1. amorphous SiO₂ structure of typical density obtained via bond-switching moves, one H2O molecule: r2SCAN+rVV10 (remark: not checked against measurements; the glass is a bond-switching model; in some cells a lower path may be missing) median E_a for permeation (highest transition state on the easiest route through the glass vs. the free gas, n = 5 cells) 0.08 eV, zero-point-corrected permeation barrier (maximum along the most favorable pathway through the glass, referenced to the isolated gas-phase species, median of 5 simulation cells) 0.19 eV, 5-cell median of the bottleneck energy on the easiest diffusion path through the glass, relative to the most stable site 0.70 eV, zero-point-corrected migration barrier (maximum along the most favorable pathway through the glass, referenced to the deepest site, median of 5 simulation cells) 0.70 eV